Computed values

At the HISS level, an O dangling bond (backed by one Hf) with F in place of the O near the interface of amorphous HfO2 on monolayer WSe2 (depth in a-HfO<sub>2</sub> = 1.3 Å, relative to interface 1) (remark: one site in one model; not checked against measurements) shows a passivation reaction energy (negative if exothermic) exchanging atoms with F2 molecules and O2 molecules (Fermi level at mid-gap of monolayer WSe2) of -3.18 eV.